Simulation summary

1. cubic Hf₄BN₃ (Pm3̄m, #221): SCAN density of states within about 0.2 eV of the Fermi level 0.263 states/eV per atom